Computed values

a-TiO2 slab with 4.1 surface OH per nm², reaction O-H* + Ru(dmpd)2 → O-Ru(dmpd)* + Hdmpd (Ru(dmpd)2 = bis(2,4-dimethylpentadienyl)ruthenium), 1.46 nm² cell by r2SCAN+rVV10 (remark: one patch of a glass that a learned potential made) => final-state (FS) bond length of the new Ru–O bond 1.89 Å